Computed values

| Compound | Space group | Case | Theory | Remark | Highest zone-center phonon frequency [cm⁻¹] |
|---|---|---|---|---|---|
| AuAlGeSe<sub>4</sub> | #82 | - | PET-OMAD-S (machine-learned potential) | without LO-TO splitting | 350 |
| Co<sub>5</sub>AgCu | #107 | - | SevenNet-0 (machine-learned potential) | without LO-TO splitting | 255 |
| ordered Ga<sub>0.8</sub>Al<sub>0.2</sub>As | #82 | - | GFN1-xTB (tight binding) | without LO-TO splitting | 317 |
| RbNa<sub>2</sub>TcO<sub>4</sub> | #82 | - | PET-OMat-S (machine-learned potential) | without LO-TO splitting | 790 |
| C<sub>12</sub>H<sub>32</sub>N<sub>2</sub>S<sub>9</sub> | #5 | - | HSE06+D3(BJ) | without LO-TO splitting | 3443 |
| PdCu<sub>2</sub>F<sub>5</sub> | #12 | - | SevenNet-l3i5 (machine-learned potential) | without LO-TO splitting | 525 |
| LiCu<sub>2</sub>InTiSe<sub>4</sub> | #111 | - | PET-OMat-S (machine-learned potential) | without LO-TO splitting | 337 |
| ordered Hg<sub>0.5</sub>Zn<sub>0.5</sub>S<sub>0.5</sub>Se<sub>0.5</sub> | #160 | (0001)-plane biaxial strain: -1.5% | Stillinger-Weber (force field) | without LO-TO splitting | 434 |
| FeIr2Co | Pmmn | - | PET-OMat-S (machine-learned potential) | without LO-TO splitting | 262 |
| Pb<sub>3</sub>Hg<sub>2</sub>SSe<sub>4</sub> | #160 | - | PET-OMat-S (machine-learned potential) | without LO-TO splitting | 189 |
| Ba3Mn2O5 | Immm | - | CHGNet 0.3.0 (machine-learned potential) | doubtful: it relaxed to a cell whose proportions differ from the given one's by over 8%; without LO-TO splitting | 437 |
| C28H10F8Se4 | P21/c | - | rVV10 | without LO-TO splitting | 3193 |
| NaBaZnSb | F-43m | - | PET-OMat-S+D3(BJ) (machine-learned potential) | without LO-TO splitting | 128 |
| LuGa<sub>2</sub> | #191 | - | DFT (PBEsol) | without LO-TO splitting | 243 |
| Y<sub>2</sub>Mn<sub>3</sub>CoSi<sub>4</sub> | #115 | - | DFT (r2SCAN) | doubtful; without LO-TO splitting | 397 |
| polonium | #154 | - | hybrid DFT (HSE06) | without LO-TO splitting | 106 |
| Ta<sub>12</sub>NiRh<sub>3</sub> | #202 | - | PET-OMat-S (machine-learned potential) | without LO-TO splitting | 248 |
| FePd<sub>3</sub> | #139 | - | DFT-LDA | without LO-TO splitting | 235 |
| Zr2CuAs2 | P63/mmc | - | PET-OMat-S (machine-learned potential) | without LO-TO splitting | 290 |
| SrRh<sub>2</sub>Se<sub>6</sub> | #162 | - | hybrid DFT (HSE06) | without LO-TO splitting | 212 |
| Ca<sub>3</sub>SbBrCl<sub>2</sub> | #123 | - | DFT (PBEsol) | without LO-TO splitting | 266 |
| MoGaF6 | Fm-3m | - | MACE-MPA-0 (machine-learned potential) | without LO-TO splitting | 645 |
| WAu | Pm-3m | - | DFT-LDA | without LO-TO splitting | 99 |
| EuCuSBr | #129 | - | SevenNet-l3i5 (machine-learned potential) | without LO-TO splitting | 186 |
| Zr<sub>3</sub>PtPdNiGa<sub>3</sub> | #189 | - | MACE-MPA-0 (machine-learned potential) | without LO-TO splitting | 238 |
| C<sub>6</sub>H<sub>2</sub>F<sub>2</sub>N<sub>2</sub>O | #19 | - | rVV10 | without LO-TO splitting | 3140 |
| C<sub>10</sub>H<sub>6</sub>As<sub>4</sub>Se<sub>4</sub> | #69 | - | rVV10 | without LO-TO splitting | 3085 |
| Rb<sub>2</sub>CaMn<sub>2</sub>Te<sub>4</sub> | #12 | - | PET-OMat-S (machine-learned potential) | without LO-TO splitting | 210 |
| LaMnAl<sub>6</sub> | #123 | - | DFT (r2SCAN) | without LO-TO splitting | 400 |
| CaSiBr6 | R-3 | - | PET-MAD-S 1.6 (machine-learned potential) | without LO-TO splitting | 320 |
| PdCu<sub>2</sub>In<sub>2</sub> | #166 | - | hybrid DFT (HSE06) | without LO-TO splitting | 171 |
| Ta<sub>3</sub>SnO<sub>8</sub> | #3 | - | PET-OMat-S (machine-learned potential) | without LO-TO splitting | 711 |